Computed values

## Nb-doped 2H-WSe₂ (P63/mmc) with 3.12% of W sites substituted (5.0×10²⁰ cm⁻³), layered crystal in bulk form, neutral dopant superlattice, r2SCAN+rVV10 cell parameters of the undoped host, SOC excluded
TASK on r2SCAN+rVV10 geometries results
remark: not checked against measurements
energy of the conduction valley at 0.25 of the way from K to H relative to the band edge (undoped host): 0.096 eV
change on doping in the energy of the conduction valley at 0.25 of the way from K to H relative to the band edge: 0.018 eV
depth of the valence valley at K below the valence band edge (undoped host): 0.222 eV
change on doping in the depth of the valence valley at K below the valence band edge: -0.036 eV

## B-doped 3C-SiC (F-43m) with 6.25% of the Si sites substituted (3.0×10²¹ cm⁻³), periodic charge-neutral doping, pristine r2SCAN lattice constants, SOC not included
r²SCAN results
remark: the same calculation in HSE06 missed its lab check
theoretical doped-minus-undoped band gap difference using the host-like band edges: -0.002 eV